{"compound": "gallium arsenide", "space_group": "F-43m, cubic", "system": "ordered P-for-As substitution (1 per 4 As sites), cell formula Ga4As3P, SG P-43m, charge 0, tensile axis [111], other σ_ij = 0", "method": "HSE06 on r²SCAN geometries", "remark": "not checked against measurements; a rough estimate, from a coarse k-mesh; earlier instabilities weren't tested", "ideal tensile strength (ITS) estimate at the critical strain from r2SCAN [GPa]": 13.8}
{"compound": "Ge", "space_group": "Fd-3m", "system": "under a constant hydrostatic pressure of 8 GPa, in tension along [100], other stresses relaxed, stress and strain counted from the hydrostatic state", "method": "r2SCAN", "remark": "not checked against measurements; in r2SCAN an instability sets in before the peak", "ideal tensile strength (ITS, first local maximum in true stress) [GPa]": 22.5, "engineering strain corresponding to the ideal tensile strength [%]": 23.5}
{"compound": "Σ5 (210)[001] symmetric tilt grain boundary in fcc Al", "system": "uniaxial tensile strain along the GB normal, no Poisson contraction, 0 K, 32-site bicrystal, narrowest width 4.0 Å, GB separation 15 Å, cutoff energy 450 eV", "method": "PBEsol", "remark": "not checked against measurements; usually a few % past an instability", "theoretical tensile strength (peak normal stress) [GPa]": 11.0}
{"compound": "silicon", "space_group": "Fd-3m, cubic", "system": "ordered As-for-Si substitution (1 per 32 Si sites), cell formula Si31As, SG I-43m, charge 0, tensile axis [111], other σ_ij = 0", "method": "r2SCAN", "remark": "not checked against measurements; run without spin, though a magnetic state lies lower at the highest stress; earlier instabilities weren't tested", "ideal tensile strength (ITS, first local maximum in true stress) [GPa]": 18.9, "engineering strain corresponding to the ideal tensile strength [%]": 17.5, "solute-induced relative change in the host's ideal strength in tension [%]": -11.6}
{"compound": "Re substituting for Mo at the Σ5 (310)[001] symmetric tilt grain boundary in bcc Mo", "system": "uniaxial tensile strain along the GB normal at 0 K with fixed transverse dimensions, one rhenium atom per 0.31 nm² of GB, bicrystal of 52 sites, 5.2 Å wide at its narrowest, 13 Å between GBs", "method": "PBEsol", "remark": "not checked against measurements; usually a few % past an instability", "theoretical tensile strength (peak normal stress) [GPa]": 29.4}
{"compound": "gallium nitride", "space_group": "P6_3mc, hexagonal", "system": "wurtzite phase, tensile loading in the [2-1-10] direction under 8 GPa constant confining pressure, remaining stresses relaxed, stress and strain measured from the hydrostatically compressed state", "method": "r2SCAN", "remark": "not checked against measurements", "ideal tensile strength (ITS, first local maximum in true stress) [GPa]": 39.1, "engineering strain corresponding to the ideal tensile strength [%]": 22.5}
{"compound": "AlN", "space_group": "P63mc", "system": "ordered alloy with B on 1 of 6 Al sites, wurtzite structure, neutral Al5BN6 cell of symmetry P31m, in tension along [0001], other stresses relaxed", "method": "HSE06 on r²SCAN geometries", "remark": "not checked against measurements; earlier instabilities weren't tested", "ideal tensile strength (ITS) estimate at the critical strain from r2SCAN [GPa]": 30.6}
{"compound": "tungsten", "space_group": "Im-3m, cubic", "system": "tensile axis [111], superimposed isotropic tension held at 2 GPa, remaining stresses relaxed, with the hydrostatically expanded crystal as the stress and strain reference", "method": "PBEsol", "remark": "not checked against measurements", "ideal tensile strength (ITS, first local maximum in true stress) [GPa]": 40.4, "engineering strain corresponding to the ideal tensile strength [%]": 25}
{"compound": "carbon", "space_group": "Fd-3m, cubic", "system": "under uniaxial tension along [210], all other stress components relaxed", "method": "HSE06 on r²SCAN geometries", "remark": "the same calculation in r2SCAN missed its lab check; in r2SCAN an instability sets in before the peak", "ideal tensile strength (ITS) estimate at the critical strain from r2SCAN [GPa]": 143.4}
{"compound": "ruthenium", "space_group": "Fm-3m, cubic", "system": "under uniaxial tension along [111], all other stress components relaxed", "method": "RPBE", "remark": "the same calculation in r2SCAN missed its lab check; in r2SCAN an instability sets in before the peak", "ideal tensile strength (ITS, first local maximum in true stress) [GPa]": 46.0}